DFT results

When N at the O site near the GaN(0001) interface with Al₂O₃ on top (2.7 Å into the amorphous Al2O3 from interface 1, the Ga face, (0001), of GaN against Al2O3, at a site bonded to 3 Al) is calculated with HSE06 (remark: one site in one model), the net spin magnetic moment in charge state +1 is 0.00 μB, the minimum bond length at the N atom (N–O bond), charge state +1 is 1.473 Å and the intrinsic atomic orbital charge, N atom, q = +1 is -0.66 e.
When interstitial oxygen near the SiO₂-on-Si₀.₇₅Ge₀.₂₅(001) interface, Si₀.₇₅Ge₀.₂₅ strained to Si (0.8 Å into the Si0.75Ge0.25 from interface 2, bonded to 2 Si at charge 0, bonded to 2 Si at charge -2) is calculated with HSE06 (remark: one site in one model; its rebonding leaves an atom further out short of a bond), the net spin magnetic moment in charge state -2 is 0.00 μB, the minimum bond length at the O atom (O–Si bond), charge state -2 is 1.672 Å and the intrinsic atomic orbital charge, O atom, q = -2 is -0.95 e.
We ran HSE06 on the O_C–H complex near the interface between SiO₂ and the polar faces of 4H-SiC (4.2 Å into the 4H-SiC from interface 1, the Si face, (0001), of 4H-SiC against SiO2) (remark: one site in one model) and found that its net spin magnetic moment in charge state 0 is 1 μB and its largest local magnetic moment by Hirshfeld analysis, on Si, charge state 0 is 0.29 μB.
We ran HSE06 on interstitial H near the interface of Si2N2O on Si(001) (0.1 Å into the amorphous Si2N2O from interface 2, bonded to 1 N at charge +1, bonded to 1 Si at charge -1) (remark: one site in one model) and found that its net spin magnetic moment in charge state 0 is 1 μB, its minimum bond length at the H atom (H–Si bond), charge state 0 is 1.468 Å, its intrinsic atomic orbital charge, H atom, q = 0 is -0.14 e and its largest local magnetic moment by Hirshfeld analysis, on Si, charge state 0 is 0.37 μB.
When the oxygen vacancy near the interface between amorphous Al₂O₃ and ZnO(11-20) (5.5 Å into the ZnO from interface 1, at a site bonded to 4 Zn) is calculated with HSE06 (remark: one site in one model), the net spin magnetic moment in charge state +2 is 0.00 μB and the minimum zinc–zinc separation across the vacancy in the +2 charge state is 3.90 Å.
When interstitial hydrogen close to the interface of a-HfO₂ on 1L WSe₂ (5.3 Å into the amorphous HfO2 from interface 1, bonded to 1 O at charge +1, bonded to 3 Hf at charge -1) is calculated with HSE06+D3(BJ) (remark: one site in one model; its depth differs with its charge), the net spin magnetic moment in charge state +1 is 0.00 μB, the minimum bond length at the H atom (H–O bond), charge state +1 is 0.983 Å and the intrinsic atomic orbital charge, H atom, q = +1 is 0.37 e.
When a nitrogen dangling bond with three Ga neighbours plus an added F atom, near the interface of SiO₂ grown on the polar faces of GaN (1.1 Å into the GaN from interface 2, the N face, (000-1), of GaN against SiO2) is calculated with HSE06 (remark: one site in one model), the net spin magnetic moment in charge state +1 is 1 μB, the minimum bond length at the F atom (F–N bond), charge state +1 is 1.435 Å, the intrinsic atomic orbital charge, F atom, q = +1 is -0.18 e and the largest local magnetic moment by Hirshfeld analysis, on O, charge state +1 is 0.78 μB.
When O replacing As near the interface of Al₂O₃ on As-terminated In₀.₅Ga₀.₅As(001) (7.3 Å into the In0.5Ga0.5As from interface 1, the upper As-terminated (001) face of In0.5Ga0.5As against Al2O3, at a site bonded to 2 Ga + 2 In) is calculated with HSE06 (remark: one site in one model), the net spin magnetic moment in charge state +1 is 0.00 μB, the minimum bond length at the O atom (O–Ga bond), charge state +1 is 1.937 Å and the intrinsic atomic orbital charge, O atom, q = +1 is -0.78 e.